{"formula": "Al2BV2", "sg": "Amm2", "xc": "LDA", "near-Fermi-level density of states (DOS, window half-width ≈ 0.4 eV) [states/eV per atom]": 0.643}
{"formula": "Co7Ga", "sg": "Fm-3m", "case": "neutral Co vacancy (next to 12 Co), 32-atom cell", "xc": "r2SCAN", "near-Fermi-level density of states (DOS, window half-width ≈ 0.4 eV) [states/eV per atom]": 0.844, "spin polarization near E_F [%]": -69.82, "maximum site-projected spin moment [μB]": 1.929}
{"formula": "AuO2Pd", "sg": "P6_3/mmc", "case": "neutral Pd vacancy (VPd), cell size N_atoms = 32", "xc": "PBEsol", "near-Fermi-level density of states (DOS, window half-width ≈ 0.4 eV) [states/eV per atom]": 0.478}
{"formula": "Ba2Bi2Sn", "sg": "P4/mbm", "xc": "HSE06", "near-Fermi-level density of states (DOS, window half-width ≈ 0.4 eV) [states/eV per atom]": 0.394}
{"formula": "Ca2Cu3Ge", "sg": "P6_3/mmc", "case": "neutral Cu vacancy (VCu), cell size N_atoms = 36", "xc": "HSE06", "near-Fermi-level density of states (DOS, window half-width ≈ 0.4 eV) [states/eV per atom]": 0.318}
{"formula": "Ir7Ti", "sg": "Fm-3m", "case": "substitutional Au on the Ir site (AuIr) (next to 10 Ir and 2 Ti), 1 in every 28 substituted", "xc": "HSE06", "near-Fermi-level density of states (DOS, window half-width ≈ 0.4 eV) [states/eV per atom]": 0.519}
{"formula": "In12Se15S", "sg": "R3m", "xc": "r²SCAN+rVV10", "near-Fermi-level density of states (DOS, window half-width ≈ 0.4 eV) [states/eV per atom]": 0.169}
{"formula": "MoW5", "sg": "P4/mmm", "xc": "HISS", "near-Fermi-level density of states (DOS, window half-width ≈ 0.4 eV) [states/eV per atom]": 0.295}
{"formula": "Co2MnSn", "sg": "P4/mmm", "case": "neutral Mn vacancy (VMn), cell size N_atoms = 32", "xc": "r2SCAN", "near-Fermi-level density of states (DOS, window half-width ≈ 0.4 eV) [states/eV per atom]": 0.770, "spin polarization near E_F [%]": -30.09, "maximum site-projected spin moment [μB]": 3.583}
{"formula": "GeLa2Ni4Si3", "sg": "P-4m2", "case": "neutral La-on-Ni antisite (LaNi) (site 2 of 3), cell size N_atoms = 30", "xc": "HSE06", "near-Fermi-level density of states (DOS, window half-width ≈ 0.4 eV) [states/eV per atom]": 0.366}
{"formula": "Pd8SSe", "sg": "P-4", "xc": "HSE06", "near-Fermi-level density of states (DOS, window half-width ≈ 0.4 eV) [states/eV per atom]": 0.364}
{"formula": "Co2GeSi3", "sg": "Pn-3m", "xc": "r2SCAN", "near-Fermi-level density of states (DOS, window half-width ≈ 0.4 eV) [states/eV per atom]": 0.317, "excess enthalpy over a mechanical mixture of Fm-3m CoSi2 and Fm-3m CoGe2 [meV per atom]": 33.92}
{"formula": "NbRu2Zr", "sg": "P4/mmm", "case": "neutral Nb-on-Ru antisite (NbRu), cell size N_atoms = 32", "xc": "HSE06", "near-Fermi-level density of states (DOS, window half-width ≈ 0.4 eV) [states/eV per atom]": 0.467}
{"formula": "Co2Ir2TiZn2Zr", "sg": "P-4m2", "case": "substitutional Ta on the Zr site (TaZr), 1 in every 4 substituted", "xc": "r²SCAN+SOC", "near-Fermi-level density of states (DOS, window half-width ≈ 0.4 eV) [states/eV per atom]": 0.452}
{"formula": "hexagonal GaTe", "sg": "P63/mmc", "case": "Cl substituting for Ga, 1 in 16", "xc": "SG4", "near-Fermi-level density of states (DOS, window half-width ≈ 0.4 eV) [states/eV per atom]": 0.199}
{"formula": "WRh6Sn", "sg": "P4/mmm", "xc": "PBEsol", "near-Fermi-level density of states (DOS, window half-width ≈ 0.4 eV) [states/eV per atom]": 0.688}